At the DFT-r2SCAN level, an O monovacancy next to Hf-site Al (V_O–Al_Hf) in hafnium(IV) oxide (Pca2_1, #29) (lowest formation energy configuration for each q) (remark: not checked against measurements) shows a relaxation volume (charge 0) of -7.1 Å³. At the DFT-r2SCAN level, Ti-site Co (Co_Ti) in titanium disilicide (Cmcm, #63) shows a relaxation volume (216-site supercell) of -2.4 Å³, a distance from the defect atom to the nearest Si atom of 2.21 Å, a displacement of the Co defect atom from the center of its site of 0.60 Å and a Bader charge of the Co defect atom of -0.52 e. At the DFT-HSE06 level, Ga-site Rh (Rh_Ga) in wurtzite gallium mononitride (lowest formation energy configuration for each q) (remark: not checked against measurements) shows a relaxation volume (charge 0) of 4.0 Å³, a slope of the formation energy with tensile biaxial strain in the (001) plane (charge 0) of -149 meV/% and a slope of the formation energy with tensile strain under uniaxial stress along [100] (charge 0) of -51 meV/%. According to DD-r2SCAN, interstitial Cu (Cu_i) in α-quartz silicon(IV) oxide (lowest formation energy configuration for each q) (remark: not checked against measurements) has a relaxation volume (charge +2, Fermi level at the valence band top) of 0.5 Å³ and a relaxation volume (charge +2, Fermi level at the conduction band bottom) of 41.8 Å³. At the DFT-PBEsol level, a Si monovacancy next to Si-site Sb (V_Si–Sb_Si) in 4H-carborundum (P6_3mc, #186) (in the most stable geometry along its diffusion pathway) (remark: a rival form or path lies close; not checked against measurements) shows a relaxation volume (charge +1, Fermi level at the valence band top) of -1.8 Å³ and a relaxation volume (charge +1, Fermi level at the conduction band bottom) of -1.6 Å³. According to DD-r2SCAN, interstitial H next to a Sb substitutional (H_i–Sb_Si) in diamond cubic elemental silicon (Fd-3m, #227) (lowest formation energy configuration for each q) (remark: the pair may not be bound) has a relaxation volume (charge +2, Fermi level at the valence band top) of 21.0 Å³, a relaxation volume (charge +2, Fermi level at the conduction band bottom) of 15.6 Å³, a slope of the formation energy with tensile biaxial strain in the (001) plane (charge +2, Fermi level at the valence band top, minimum over orientations) of -166 meV/%, a slope of the formation energy with tensile biaxial strain in the (001) plane (charge +2, Fermi level at the valence band top, maximum over orientations) of -161 meV/%, a slope of the formation energy with tensile strain under uniaxial stress along [110] (charge +2, Fermi level at the valence band top, minimum over orientations) of -94 meV/% and a slope of the formation energy with tensile strain under uniaxial stress along [110] (charge +2, Fermi level at the valence band top, maximum over orientations) of -62 meV/%. According to RPBE, a N monovacancy next to N-site P (V_N–P_N) in rock salt zirconium(III) nitride (Fm-3m, #225) (in the most stable geometry along its diffusion pathway) (remark: not checked against measurements) has a relaxation volume of 12.5 Å³. According to r2SCAN (VASP), Ti_C at the (111) intrinsic stacking fault in carbon (Fd-3m, #227) (defect charge of 0) has a relaxation volume (far from the fault) of 12.2 Å³. According to DFT-r2SCAN, N_i diffusion in molybdenum (Im-3m, #229) (highest-energy TS for 3D migration, N neighbors: 4 Mo) (remark: rough, from a coarse k-mesh) has a relaxation volume of 9.1 Å³. According to DFT-HSE06, an O monovacancy next to O-site F (V_O–F_O) in zincite (zinc monoxide) (in the most stable geometry along its diffusion pathway) (remark: a rival form or path lies close; not checked against measurements) has a relaxation volume (charge +1, Fermi level at the valence band top) of -1.9 Å³ and a relaxation volume (charge +1, Fermi level at the conduction band bottom) of 0.7 Å³. According to DFT-r2SCAN, the vacancy next to a Mo substitutional (V_Ti–Mo_Ti) in alpha-titanium (in the most stable geometry along its diffusion pathway) (remark: a rival form or path lies close; the same calculation in PBEsol missed its lab check) has a relaxation volume of -9.0 Å³. At the DFT-r2SCAN level, O-site N next to O-site N (N_O–N_O) in α-aluminum(III) oxide (R-3c, #167) (lowest formation energy configuration for each q) (remark: not checked against measurements) shows a relaxation volume (charge +1, Fermi level at the valence band top) of 5.7 Å³ and a relaxation volume (charge +1, Fermi level at the conduction band bottom) of 13.6 Å³. At the DFT-HSE06 level, Si-site Al (Al_Si) in beta-trisilicon tetranitride (P6_3/m, #176) (lowest formation energy configuration for each q) (remark: not checked against measurements) shows a relaxation volume (charge 0) of 5.0 Å³. According to DFT-HSE06, interstitial Na in anatase TiO2 (I41/amd) (in the lowest form on its migration path) (remark: not checked against measurements) has a relaxation volume (charge +1, Fermi level at the valence band top) of 7.2 Å³ and a relaxation volume (charge +1, Fermi level at the conduction band bottom) of 6.9 Å³. According to DFT-HSE06, Si on Zr's site next to interstitial O in monoclinic ZrO2 (P21/c) (in its lowest form at each charge) (remark: not checked against measurements) has a relaxation volume (charge +1, Fermi level at the valence band top) of 0.1 Å³ and a relaxation volume (charge +1, Fermi level at the conduction band bottom) of -0.5 Å³. According to DFT-r2SCAN, W-site Ni (Ni_W) in tungsten silicide (I4/mmm, #139) has a relaxation volume (225-site supercell) of -2.3 Å³, a distance from the defect atom to the nearest Si atom of 2.58 Å and a Bader charge of the Ni defect atom of -0.11 e.